When Cu5Ga (space group No. 65) is calculated with PBEsol, the bulk modulus is 157 GPa.
When ZrInAl2 (space group I-4m2) is calculated with MACE-MPA-0 (machine-learned potential), the bulk modulus is 97 GPa.
When CsH2P (space group No. 8) is calculated with PET-MAD-S 1.6+D3(BJ) (machine-learned potential), the bulk modulus is 13 GPa.
We ran GFN1-xTB (tight binding) on C6MoSi5 (space group No. 156) and found that its bulk modulus is 178 GPa.